{"compound": "amorphous InGaZnO4 (cooled at 3 K/ps)", "system": "O atom (of those within 4 Å) whose 1s level changes most at interstitial H (charge -1)", "method": "LAK ΔSCF on r²SCAN geometries", "remark": "not checked against measurements; a learned potential made the glass; most sites include a lasting rearrangement of the glass; most sites probably have a lower form", "1σ of the O 1s CLS (N = 28 sites) [eV]": 0.42}
{"compound": "Pd on Pt's site beside a vacancy of Se in free-standing monolayer 1T-PtSe2", "method": "r²SCAN+rVV10", "remark": "such values missed their lab check", "transition level ε(-1/-2) measured from the VBM [eV]": 2.22, "transition level ε(-1/-2) measured down from the CBM [eV]": -0.65, "ε(-1/-2) vs. vacuum [eV]": -3.73}
{"compound": "the gas-phase dissociative electron attachment e⁻ + SiH3(OCH2CF3) → SiH3 + OCH2CF3⁻", "method": "r²SCAN-D4//ωB97X-D3(BJ)", "remark": "not checked against measurements", "Eth (thermochemical, 0 K) [eV]": 2.04}
{"compound": "Si", "system": "sulfur substitutional paired with a hydrogen interstitial (S(Si)–H(i)), net spin 0 μB at charge +1 and 1 μB at charge 0", "method": "HISS", "remark": "depends on the cell's size; such barriers missed their lab check, and real ones can be far lower", "Marcus barrier for conduction-band electron capture by the +1 charge state [eV]": 0.00}
{"compound": "amorphous HfO2 with 6.7 OH per nm²", "system": "tetrakis(tert-butoxo)hafnium adsorbed on a full inhibitor layer of bis(dimethylamino)dimethylsilane (bound by SiMe2(NMe2)2 + H* → SiC4H12N* + C2H7N; 1.7 per nm²), less one molecule per cell,, 1.19 nm² cell, gas at 10 Pa", "method": "transition-state theory on r²SCAN+rVV10", "remark": "not checked against measurements; crowded by its periodic images; one patch of a glass that a learned potential made; with estimated vibrations", "log10 of the fractional coverage of physisorbed or chemisorbed intact molecules in equilibrium with the gas at 250 °C, not counting reactions": -4.1}
{"compound": "dissociation of adsorbed CH2NH2 into adsorbed CH2NH and H on Co(0001)", "method": "RPBE//rev-vdW-DF2", "Ea from the adsorbed reactant [eV]": 1.07}
{"compound": "Ti(NH)Br3* → Ti(HBr)NBr2* on N/Ti-terminated TiN(100)", "method": "rev-vdW-DF2", "N-H bond length in the transition state (breaking bond) [Å]": 3.08, "d(Br–H) at the transition state for the incipient bond [Å]": 1.44, "magnitude of the imaginary frequency at the transition state in the rigid-slab approximation [1/cm]": 127, "Q_ads^TS (Bader, net) [e]": -0.74, "ΔZPE‡ (forward) [eV]": -0.10}
{"compound": "Ge(100)-(2×1), with one H on each dimer atom", "system": "etch step (*Ge)2(*GeH)GeH + HBr(g) → (*Ge)2(*GeH)GeBr + H2(g) (HBr replacing H), 1.28 nm² cell", "method": "HSE06-D3(BJ)//r²SCAN+rVV10", "remark": "its k-points omit Γ, so the gap may be too wide", "lowest unoccupied eigenvalue of the reacted slab, referenced to the vacuum level, with no gas-phase products present [eV]": -3.66}
{"compound": "CH3O adsorbed on Al/Rh-terminated RhAl(110)", "system": "1.01 nm² cell", "method": "r²SCAN+rVV10//rev-vdW-DF2", "remark": "not checked against measurements; the surface itself rearranges; at best metastable in rev-vdW-DF2; may be far too high, as forms that rebuild the surface were set aside", "Ē_f per adsorbate (θ = 12.9 nm⁻², zero of energy: CH4(g), H2O(g), H2(g)) [eV]": 1.01}
{"compound": "layered hexagonal (held flat) AlN with Sc on 16.7% of the cation sites, with the dopants confined to every second basal plane", "system": "stress-free, Al40Sc8N48 cell", "method": "r²SCAN+rVV10", "volume per cation site [Å3]": 20.61, "axial ratio": 1.253}
{"compound": "one Bi atom on free-standing monolayer 1T-PtS2 with one S vacancy in the upper face", "system": "at the transition state for passing through", "method": "r²SCAN+rVV10", "net magnetic moment (spin) [Bohr magnetons]": 1}
{"compound": "anatase TiO2", "system": "(101) film at -0.5% biaxial strain, space group C2/m, the ideal anatase cell's axes, single domain at 0 K and fixed strain", "method": "r²SCAN+rVV10 with PBEsol's Born charges and ε∞", "remark": "this method missed its lab check", "out-of-plane dielectric constant between fields of ±1 MV/cm": 55.7, "induced OOP polarization at a bias field of 1 MV/cm [μC/cm²]": 4.85, "out-of-plane energy storage density at 1 MV/cm [J/cm³]": 2.40}